Formula, Symmetry, System, Method, Remark, Result
reaction RhCl* → Rh* + Cl* on Si-terminated MnP-type RhSi(011) (axes b < a < c) precovered with 7.6 Cl per nm², -, cell cross-section 1.58 nm^2, harmonic transition-state theory on r²SCAN+rVV10//rev-vdW-DF2, "the same calculation in rev-vdW-DF2 missed its lab check on clean surfaces' barriers; the surface itself rearranges; the layer rearranges into a higher form than its reference, and a lower one may exist; the barrier may be too high, as the path starts above the reactants' lowest state; no saddle, and the path may rise further; may be too fast, as any rise to the separated fragments isn't counted", log10(k_f/s⁻¹) at 200 °C -17.4; log10(k_f/s⁻¹) at 300 °C -12.2; log10(k_f/s⁻¹) at 400 °C -8.5
"gas-phase reaction of the precursor Rh(hfac)(CO)2 with the co-reactant NH3, giving RhH(hfac)(NH2)(CO)2 by oxidative addition", -, hfac: hexafluoroacetylacetonate, ωB97X-D3(BJ), -, "ΔS‡ (298 K, 1 bar, singlet path, vs. separated reactants) -140.6 J/(mol K); ZPE contribution to ΔH‡ relative to the separated reactants on the singlet surface -4.4 kJ/mol"
bare a-Al2O3, -, "ligand transfer O* + Hacnac → O-H* + acnac* (acnac = 4-iminopent-2-en-2-olate), which hands acnac to a top Al atom (originally bonded to 3 O), 1.11 nm^2 surface supercell", HSE06-D3(BJ)//r²SCAN+rVV10, not checked against measurements; one patch of a glass that a learned potential made, "E_ads of the reactant prior to reaction (more negative = stronger binding) -2.16 eV; product energy with respect to the separated reactants -2.50 eV; reaction energy from the separated reactants to the product, in the surface's lowest form found -2.83 eV"
"Hf0.5Zr0.5O2(001) thin-film capacitor (monoclinic P21/c phase, Ir(110) electrodes, short-circuited)", -, "8 cation planes thick, ordered alloy, clamped to the polar phase's lattice, twofold axis a along the polar phase's long axis, fcc Ir strained to fit the film, abrupt single-domain model", r²SCAN+rVV10, not checked against measurements, "second in-plane principal strain ε_2 of the electrode lattice-matched to the film (tension positive) -3.6 %; higher principal misfit strain in the electrode fitted to the film (+ tensile, − compressive) -1.8 %"
Si2CN4, No. 41, interstitial Ru atom (Ru(i)), r2SCAN, -, distance between Ru and its nearest neighbor N in the +3 charge state 2.07 Å; distance between Ru and its nearest neighbor N in the +1 charge state 2.15 Å; distance between Ru and its nearest neighbor N in the 0 charge state 2.10 Å; distance between Ru and its nearest neighbor C in the -2 charge state 1.92 Å; distance between Ru and its nearest neighbor C in the -3 charge state 2.01 Å; distance between Ru and its nearest neighbor C in the -4 charge state 1.98 Å
C, No. 227, "vacancy–Be complex (v(C)–Be(C)), charge +1, spin 1/2, about Cs symmetry, nucleus: C with 4 C at 1.53 to 1.56 Å, 5.97 Å from the atom with the most spin, mean of 2 alike", r²SCAN on HSE06 geometries, may not be the lowest state of this charge; in a test radical the isotropic part was over 25% off the all-electron value, A_iso(¹³C) 15.5 MHz; axial component b of the carbon-13 hyperfine tensor (A∥ = a + 2b) 2.58 MHz
HfZrO4, No. 7, "Y–C complex (Y(Zr)–C(O)), polar orthorhombic phase, Hf and Zr in alternate (001) planes, charge +2, spin 1/2, on the O site with 2 Hf and 2 Zr at a mean 2.19 Å, about C1 symmetry, nucleus: O with 1 C at 1.38 Å, 2 Zr at 2.16 to 2.50 Å and 1 Hf at 2.30 Å, 1.38 Å from the atom with the most spin", r²SCAN on HSE06 geometries, in a test radical the isotropic part was over 25% off the all-electron value, "¹⁷O isotropic hyperfine coupling constant -18.6 MHz; axial component of the ¹⁷O hyperfine tensor, (A∥ − A_iso)/2 -15.0 MHz"
monolayer of WSe2, -, "one impact of a neutral 35 eV Ar atom, incident along the normal, aimed at a point 0.1 Å from the middle of the widest gap between the top atoms, on a line that passes 1.81 Å from Se at the top and 1.94 Å from Se at the top, slab at 0 K", PBEsol molecular dynamics, "not checked against measurements; one trajectory, not a mean", kinetic energy of the transmitted Ar 4.84 eV; share of its energy that the transmitted Ar keeps 13.8 %
near-interface O vacancy in HfO2/GaAs(110), -, "2.0 Å into the amorphous HfO2 from interface 1, the upper (110) face of GaAs against HfO2, at a site bonded to 3 Hf, Fermi level at the VBM of GaAs, against O2 molecules", HISS, one site in one model; a lower structure may be missing; not checked against measurements, formation energy for a defect charge of +2 5.66 eV
H abstraction from CH3OH* forming CH3O* and H* on Mo(110) functionalized with 2.3 acac per nm², -, "1.75 nm² cell, acac: acetylacetonate", harmonic transition-state theory on optB88-vdW//rev-vdW-DF2, "the same calculation in rev-vdW-DF2 missed its lab check on clean surfaces' barriers; the layer has a lower arrangement that the search missed; the barrier may be too high, as the path starts above the reactants' lowest state", "log10(k_f/s⁻¹) at 200 °C 8.3; log10(k_f/s⁻¹) at 300 °C 9.2; log10(k_f/s⁻¹) at 400 °C 9.8; common logarithm of the rate constant of the back reaction in s⁻¹ per site, at 300 °C and unit coverages -1.8"
amorphous In-Ga-Zn oxide (In:Ga:Zn = 2:1:3), -, "O atom (bonded to 1 In, 1 Ga and 1 Zn; 3.96 Å from the defect) at interstitial H (charge +1; as a hydroxyl; nearest metals Zn at 2.4 Å, Zn at 2.5 Å, Zn at 2.6 Å, Ga at 2.9 Å and Zn at 3.2 Å)", LAK on r²SCAN geometries, such values missed their lab check; a learned potential made the glass; includes a lasting rearrangement of the glass, nuclear quadrupole coupling constant C_Q of ¹⁷O 5.58 MHz
a-InGaZnO (In:Ga:Zn = 1:4:1), -, "O atom (bonded to 1 In and 3 Ga; 2.77 Å from the defect) at an O vacancy holding two H (charge 0; as two H on metals; the missing O was bonded to 3 Ga and 1 Zn; nearest metals Ga at 1.7 Å, Ga at 2.0 Å, Ga at 2.4 Å, Zn at 2.7 Å and Ga at 3.5 Å)", r2SCAN, such values missed their lab check; a learned potential made the glass, nuclear quadrupole coupling constant C_Q of ¹⁷O 3.38 MHz; asymmetry η_Q of the quadrupole coupling tensor 0.69
the reaction cyclo[CCH2CH2CHCCHCH2CH]* → cyclo[CCHCH2CHCCHCH2CH]* + H* on Pt(111), -, -, r²SCAN+rVV10//rev-vdW-DF2, not checked against measurements, ΔE_rxn (species adsorbed separately) -0.17 eV
fluorine atom adsorbed on the (100) surface of iridium, -, "F coverage 1.7 atoms/nm², lowest-energy site", rev-vdW-DF2, "the real surface reconstructs, unlike this one", smallest of the three fluorine vibration frequencies in the rigid-lattice approximation 134 cm^-1; median of the three fluorine vibration frequencies in the rigid-lattice approximation 229 cm^-1; highest of the three F normal-mode frequencies in a rigid host 369 cm^-1
the gas-phase ion-pair formation e⁻ + Sc(tBu)Cl2 → Sc(tBu)Cl⁺ + Cl⁻ + e⁻, -, -, r²SCAN-D4//ωB97X-D3(BJ), not checked against measurements, thermochemical threshold at 0 K 7.51 eV
baddeleyite-type HfO2, -, "Cu–Sr complex (Cu(i)–Sr(Hf)), charge +1, atom: Sr with 7 O at 2.27 to 2.49 Å, part of the defect", r2SCAN, -, ground-state partial charge on strontium from Bader analysis 1.59 e
α-cristobalite SiO2(101) slab bearing 4.9 single silanols (≡Si-OH) per square nanometer of surface, -, "band of the bend of OH bonded to Si (mixed with the motion of the slab's own bonds; Si-O stretch of OH bonded to Si; the lower in wavenumber of 2 such; 2 modes per cell) at the reacting site before the step O-HfCl3* + HCOOH → O-HfCl2(O2CH)* + HCl (earlier: HfCl4 binds at O-H and loses Cl as HCl), supercell cross-section 1.6 nm²", r²SCAN+rVV10, "such values missed their lab check in r2SCAN+rVV10; less sure, as it couples to atoms that were held", ω_harm (lowest mode of the band) 858 cm^-1; maximum harmonic wavenumber among the band's modes 875 cm^-1; harmonic IR band position for out-of-plane polarization 874 cm^-1; harmonic IR band position for light polarized parallel to the surface 861 cm^-1
bare anatase TiO2(101), -, "N atom (bonded to 3 F, and to Ti of the surface) of intact adsorbed NF3, coverage 0.86 per nm²", HSE06 ΔSCF on r²SCAN+rVV10 geometries, "its lab check passed, but had no case like this; at best metastable, as a reacted form is lower; less sure, as electrons probably drifted into a level that the hole pulls down", "N 1s core-level binding energy (CLBE, from the surface's pre-adsorption vacuum level, aligned to one measured peak) 413.73 eV"
N diffusion within the Σ5 symmetric tilt grain boundary with (210) boundary plane and [001] tilt axis in fcc Au, -, -, RPBE, the same calculation in r2SCAN missed its lab check; may depend on the cell's width, interstitial N E_m ∥ [1-20] 0.47 eV
"Zn/GaAs(110) (single adatom, bare surface)", -, -, HSE06//r²SCAN+rVV10, the same calculation in r2SCAN+rVV10 missed its lab check on barriers, lowest-barrier direction's hop activation energy 0.597 eV; activation energy for adatom hopping in the second easiest direction 0.605 eV
MgAl2O4, No. 227, "spinel lattice, [1-10] shear in the (111) plane, with all other stresses relaxed", RPBE, the same calculation in r2SCAN missed its lab check; in r2SCAN an instability sets in before the peak, ideal shear strength (ISS) taken as the first peak in true stress 14.7 GPa
S-decorated V_O near the interface between the (100) face of orthorhombic Hf0.5Zr0.5O2 and amorphous SiO2, -, "0.7 Å from interface 1, on the orthorhombic Hf0.5Zr0.5O2 side", HSE06, one site in one model, "total spin magnetization in charge state +4 0.00 Bohr magnetons; minimum bond length at the S atom (S–O bond), charge state +4 1.567 Å; q_IAO(S), charge state +4 0.91 e"
amorphous Ga-Zn oxide (Ga:Zn = 2:1), -, "Ga atom (bonded to 4 O at 1.81 to 1.92 Å), defect-free, quenched sample 7", LAK on r²SCAN geometries, such values missed their lab check; a learned potential made the glass, nuclear quadrupole coupling constant C_Q of ⁷¹Ga -23.3 MHz
a-InGaZnO (In:Ga:Zn = 3:2:1), -, "O atom (bonded to 3 In and 1 Ga; 2.93 Å from the defect) at an O vacancy with one H 2.9 Å away (charge -1; as H on metal; the missing O was bonded to 1 In, 1 Ga and 2 Zn; the metals nearest to the vacant site are Ga at 1.7 Å, In at 1.9 Å, Zn at 2.2 Å, Zn at 2.3 Å and In at 3.6 Å)", r2SCAN, "not checked against measurements; a learned potential made the glass; it may ionize in a larger cell; metals trap two of the electrons, and in HSE06 such forms are almost never as stable as charge +1; without the cell's charged background, about 0.2 eV higher per unit of positive charge; with the core hole its sign may differ", "ΔE_B(O 1s, initial state) with respect to the pristine-film O average 0.56 eV; initial-state ΔBE(O 1s) vs. the same atom without the defect 0.05 eV"